Zr2Co3Ge4 (Cmce) | DFT-r2SCAN | zirconium 4d density of states at the Fermi energy per eV per zirconium atom 0.71 | cobalt 3d density of states at the Fermi energy per eV per cobalt atom 0.81 | germanium 4s density of states at the Fermi energy per eV per germanium atom 0.016 | germanium 4p density of states at the Fermi energy per eV per germanium atom 0.18